First-principles data

[PBE] Nb2WCN2 [P3m1], Cl substituting for C, 1 in 4: density of states within about 0.4 eV of the Fermi level = 0.233 states/eV per atom
[LDA] tantalum arsenide (TaAs) [I4_1md]: formation energy = -0.61 eV/atom